## Pb2BiInS5 (Cmc21)
r²SCAN+rVV10 results
remark: doubtful
mean electron effective mass: 0.35 electron masses

## MgSbS2Cl (C2/m)
PBEsol results
mean electron effective mass: 0.38 electron masses

## Sr2Ge (Fm-3m)
AM05 results
mean electron effective mass: 0.15 electron masses

## CaMgPH (R-3m)
r2SCAN results
mean electron effective mass: 0.51 electron masses